Computed values

Crystal  Space group  Case  Theory  Remark  Result
Hf3Ni2Ge3  Cmcm, #63  -  r2SCAN+rVV10  -  mass per unit volume 11.49 g/cm^3; ΔE vs. competing phases 24 meV per atom; crystal binding energy relative to isolated atoms 6.02 eV atom⁻¹; density of states at the Fermi level 0.44 per eV per atom
Na3LuF6  Pm  -  r2SCAN+rVV10  -  mass per unit volume 4.44 g/cm^3; crystal binding energy relative to isolated atoms 4.84 eV atom⁻¹
K3TlF4  I4/mmm, #139  -  r2SCAN  -  electron band mass 0.93 m_0
TiGeTe4  Cmc2_1, #36  -  r2SCAN+D4  -  mass per unit volume 6.10 g/cm^3; ΔE vs. competing phases 8 meV per atom
Zn2Ge2AsP3  Fmm2, #42  -  r2SCAN+D4  -  volume 20.2 Å³/atom
tetragonal TiSnO3  -  -  r2SCAN+rVV10  or more  maximum directional electron effective mass 50 m_0
Ag2WS4  I-42m  -  r2SCAN+rVV10  -  volume 23.9 Å³/atom
NiAs-type TiAs  -  -  r2SCAN  -  r2SCAN plasma frequency 3.48 eV; ρ(300 K) for 8 nm × 8 nm wire from r2SCAN 27.5 micro-ohm cm; Ziman resistivity ρ_e-ph at T = 77 K (r²SCAN) 4.01 micro-ohm cm; phonon-limited (1/ρ)(dρ/dT) at T = 300 K from r2SCAN 0.38 % per K; Drude mean free time of electrons at 300 K from the r2SCAN functional 12.2 fs; resistivity anisotropy ρ_max/ρ_min 2.32
CaIrSi3  I4mm, #107  -  PET-OMAD  -  (∂P/∂T)_V at 300 K (MLIP) 4.74 MPa/K
LuRuB2  Pnma, #62  -  r2SCAN  -  Fermi velocity 1.82 10⁵ m/s
MgGa2SiN4  I-42m, #121  -  DD-r2SCANH with spin-orbit coupling  -  difference between the lowest direct and fundamental band gaps (E_dir − E_g) in DD-r2SCANH 0.17 eV
K2SbF5  Cmcm, #63  -  r2SCAN+rVV10  without LO-TO splitting  ω_max(Γ) 558 cm⁻¹
GeWO4  Cc, #9  -  r2SCAN+D4  -  formation energy from the elements -1.98 eV atom⁻¹
Na3TmTl4  Im-3m, #229  -  PBEsol, harmonic  -  lowest Γ-point optical phonon frequency (PBEsol, negative if imaginary) -13 cm⁻¹; highest Γ-point phonon frequency without LO-TO splitting (PBEsol) 177 cm⁻¹; lowest phonon frequency at cell-doubling q-points (PBEsol, negative if imaginary) 22 cm⁻¹; GGA-PBEsol frequency of the leading phonon instability (negative, 0 if absent) -13 cm⁻¹; ω_max (PBEsol phonons) 177 cm⁻¹
MgBe2P2  P-3m1, #164  -  G0W0 with the Wannier-Mott model (from r2SCAN)  -  lowest direct exciton energy (G0W0+BSE) 3.71 eV
BaGaSnH  P3m1, #156  -  r2SCAN with spin-orbit coupling  -  spin splitting at the bottom of the conduction band with the r2SCAN meta-GGA 0.000 meV; valence-band-edge spin splitting calculated with r²SCAN 0.000 meV; r²SCAN conduction-band-edge Rashba constant 0.02 eV Å; Rashba parameter at the VBM (r2SCAN) 0.00 eV Å; valley splitting at the valence band maximum (r2SCAN) 0.000 meV
Ca2GaSbO6  P2_1/c, #14  -  r2SCAN, averaged at 300 K  -  direction-averaged hole mass 2.85 m_0
Hf6Be23  Fm-3m  -  r2SCAN  the magnetic order is undecided  maximum local moment m_max 0.09 Bohr magnetons; saturation magnetisation μ_0M_s 0.05 T; absolute DOS spin polarization at E_F 37 %; energy by which FM order is favored over the best competing order 3 meV per magnetic atom
CsHgTeF  Cmc21  gap: own, wavelength: 589, thickness: 500  an independent-particle absorption spectrum (r2SCAN, shifted to r2SCAN+rVV10's gap)  -  calculated absorption onset relative to the band gap 0.03 eV; polarization-dependent absorption edge shift 1.21 eV; abs. coeff. (589 nm) 11.70 per μm; maximum theoretical power conversion efficiency (PCE) of a solar absorber layer 500 nm thick 24.3 %; refractive index at 589 nm 2.57; double refraction for 589 nm light 0.852
OsB  P-6m2, #187  -  LDA  -  TD-DFT reflectivity R at λ = 58.4 nm 43.2 %; TD-DFT reflectivity R at λ = 30.4 nm 1.97 %; TDDFT absorption depth at 58.4 nm 4.3 nm; TDDFT absorption depth at 30.4 nm 22.0 nm
Tl2Te2Br  Immm  -  r2SCAN+rVV10  -  formation energy from the elements -0.46 eV atom⁻¹
Pd4PbSb2As  Imm2  -  r2SCAN+rVV10  -  formation energy from the elements -0.39 eV atom⁻¹
HoCuPF  P4/nmm  temperature: 300, doping: 20  a relaxation time of 10 fs in r2SCAN with spin-orbit coupling  -  p-type power factor maximised over carrier concentration at 300 K for a 10 fs scattering time 8.6 μW/(cm K²)
Os3Sn7  Im-3m  -  r2SCAN  -  formation energy from the elements 0.05 eV atom⁻¹